r²SCAN gives a dilute H dopant in YTaN₂ in Pnma, orthorhombic a heat of solution of H on N's site of 0.68 eV, a heat of solution of H on N's site at saturation of 1.10 eV and a change of volume by one atom of H on N's site of 0.1 Å³.